Calculated properties

Within ωB97M-V//ωB97X-D3(BJ), gaseous InCl2(NMe3) (name: dichloro(trimethylamine)indium) (remark: not checked against measurements) is found to have an ionisation energy (vertical) of 7.74 eV, an adiabatic ionization energy of 6.70 eV, an E(neutral) − E(anion) with both at the neutral equilibrium geometry of 1.75 eV, an adiabatic electron affinity (AEA) of 2.62 eV and a vertical detachment energy of the anion of 3.37 eV.
Within CCSD(T)//ωB97X-D3(BJ), gaseous Te2 (name: ditellurium) (remark: not checked against measurements) is found to have an ionisation energy (vertical) of 7.96 eV, an adiabatic ionization energy of 8.00 eV, an E(neutral) − E(anion) with both at the neutral equilibrium geometry of 1.96 eV and a vertical detachment energy of the anion of 2.11 eV.